First-principles data

| Formula | Space group | Case | Theory | Remark | Result | expt. |
|---|---|---|---|---|---|---|
| ordered Ga0.2Al0.8As0.6Sb0.4 | #119 | neutral interstitial oxygen atom, simulation box of 30 atoms | HSE06 | - | calculated widest gap near the Fermi level 1.346 eV; calculated gap between filled and empty levels 1.346 eV | - |
| Cu2ZnSnS4 (copper zinc tin sulphide) | #82 | - | DD-RSH-CAM | - | calculated widest gap near the Fermi level 1.666 eV; calculated gap between filled and empty levels 1.666 eV | - |
| C4 Hf2 Si1 Zr1 | #156 | aluminum incorporated on the silicon sublattice, sublattice concentration 1/4 | optB86b-vdW | - | calculated widest gap near the Fermi level 1.095 eV; calculated gap between filled and empty levels 0.000 eV | - |
| delafossite YCuO2 | R-3m | - | PBE0-1/3 | - | calculated widest gap near the Fermi level 5.615 eV; calculated gap between filled and empty levels 5.615 eV | YCuO2 (phase not stated): optical gap = 3.5 eV |
| ordered Cs0.5Na0.5MgSb | #99 | neutral antimony vacancy (site 2 of 2), simulation box of 24 atoms | HSE06 | - | calculated widest gap near the Fermi level 0.652 eV; calculated gap between filled and empty levels 0.000 eV | - |
| Sc4N2Se3 | C2/m | As substituting for N, 1 in 6 | r²SCAN-L | - | calculated widest gap near the Fermi level 1.076 eV; calculated gap between filled and empty levels 1.076 eV | - |
| ordered In0.25Al0.75P | #160 | neutral phosphorus vacancy (site 1 of 4), simulation box of 32 atoms | PBEsol | - | calculated widest gap near the Fermi level 0.489 eV; calculated gap between filled and empty levels 0.000 eV | - |
| Co1 I3 | #12 | chlorine incorporated on the iodine sublattice (site 1 of 2), sublattice concentration 1/24 | rVV10 | - | calculated widest gap near the Fermi level 0.471 eV; calculated gap between filled and empty levels 0.471 eV | - |
| ordered In0.125Ga0.625Al0.25As | #160 | lead incorporated on the aluminum sublattice (site 1 of 2), sublattice concentration 1/6 | r²SCAN+rVV10 | doubtful | calculated widest gap near the Fermi level 0.306 eV | - |
| ordered In0.75Ga0.25P0.5As0.5 | #115 | neutral arsenic vacancy (site 3 of 3), simulation box of 32 atoms | HSE06 | - | calculated widest gap near the Fermi level 0.505 eV; calculated gap between filled and empty levels 0.000 eV | - |
| Al3 N1 P2 | #186 | - | r²SCAN+D3(BJ)-ATM | - | calculated widest gap near the Fermi level 0.594 eV; calculated gap between filled and empty levels 0.594 eV | - |
| hexagonal delafossite ScCuO2 | - | selenium incorporated on the oxygen sublattice, sublattice concentration 1/16 | HISS | - | calculated widest gap near the Fermi level 3.765 eV; calculated gap between filled and empty levels 3.765 eV | undoped ScCuO2 (phase not stated): optical gap = 3.3 eV |
| In1 K2 O4 Tl1 | #10 | - | HSE06 | - | calculated widest gap near the Fermi level 2.585 eV; calculated gap between filled and empty levels 2.585 eV | - |
| Cl3 In1 K1 | #146 | - | PBEsol+D3 | - | calculated widest gap near the Fermi level 2.361 eV; calculated gap between filled and empty levels 2.361 eV | - |
| ZnTe | F-43m | Ir substituting for Zn, 1 in 16 | PBEsol | doubtful: the cell isn't fully relaxed | calculated widest gap near the Fermi level 0.291 eV; calculated gap between filled and empty levels 0.000 eV | undoped ZnTe (sphalerite, F-43m): band gap = 2.2 eV |
| Cl1 H1 O1 Sr1 | #186 | tellurium incorporated on the chlorine sublattice, sublattice concentration 1/8 | HSE06 | - | calculated widest gap near the Fermi level 3.862 eV; calculated gap between filled and empty levels 0.000 eV; net spin moment of the cell 1 μB; largest spin moment on one atom 0.589 μB | - |